Calculated properties

| formula | space group | system | method | computed energy band gap [eV] |
|---|---|---|---|---|
| hexagonal NaNbTe2 | No. 194 | start: r²SCAN | GW (G₀W₀@r2SCAN) | 0.83 |